Mg2AsI in P3m1
functional: PET-OMat-S (machine-learned potential)
elastic constant C44: 5.41 GPa
Poisson's ratio (Hill average): 0.329